DFT results

With r2SCAN, we obtain for Hf$_{3}$Ir$_{5}$ [Pbam] a VRH shear modulus G of 113.5 GPa, an isotropic Young's modulus in the Voigt–Reuss–Hill (VRH) scheme of 296.0 GPa, a Poisson's ratio (Hill) of 0.303, a longitudinal sound speed in the polycrystalline material of 4.603 km/s, a transverse elastic wave velocity in the polycrystal of 2.446 km/s and an elastic Debye temperature θ$_{D}$ of 320.5 K.
With PBEsol, we obtain for SrBiPO$_{6}$ [P312] an elastic stiffness coefficient c$_{33}$ of 117.8 GPa, an elastic stiffness coefficient c$_{44}$ of 41.34 GPa, a Poisson's ratio (Hill) of 0.302, a longitudinal sound speed in the polycrystalline material of 5.384 km/s, a transverse elastic wave velocity in the polycrystal of 2.869 km/s and an elastic Debye temperature θ$_{D}$ of 401.6 K.
With HSE06, we obtain for B$_{3}$AlNAs$_{3}$ [P3m1] a formation energy per atom of 0.3 eV/atom.
With SCAN+rVV10, we obtain for Ca2YPt2PdGa3 [Amm2] (at 3 GPa) a density of states N(E) averaged over approximately E$_{F}$ ± 0.2 eV of 0.493 states/eV per atom.
With rVV10, we obtain for Hf$_{3}$TaS$_{2}$Te$_{5}$Se [Pm] a V/N of 28 Å³/atom.
Calculations on Ba$_{2}$MnP$_{2}$O$_{8}$ [C2/m] (-1.6% biaxial strain in the (001) plane) with r2SCAN yield a net magnetic moment μ of 0.4 μB per atom.
Calculations on Be$_{2}$Hf [P6/mmm] with PET-MAD-S 1.6 (machine-learned potential) yield a lowest q = 0 optical phonon frequency ν$_{opt}$ (minus sign if imaginary) of 381.3 cm^-1.
With optB88-vdW, we obtain for ordered AlP$_{0.2}$Sb$_{0.8}$ [I$\bar{4}$] a hole conductivity effective mass (directional harmonic mean) of 0.227 m₀.